Simulation summary

Li₂LaAlO₄ (space group I4̄2m) by MACE-MPA-0 (machine-learned potential) → volume 11.6 Å3/atom
LaZrSbO₆ (space group P312) by r²SCAN → volume 14.5 Å3/atom